First-principles data

Calculations on SrLaY2Ru (P4/mmm) with r²SCAN yield a reflectance (450 nm) of 53 %, a reflectance (550 nm) of 46 %, a reflectance (633 nm) of 48 % and a reflectance (650 nm) of 49 %.
Calculations on Ni12SnGe3 (P4/mmm) with r²SCAN yield a mean Bader basin volume (Ni) of 10.9 Å³, a mean Bader basin volume (Sn) of 14.4 Å³ and a mean Bader basin volume (Ge) of 12.4 Å³.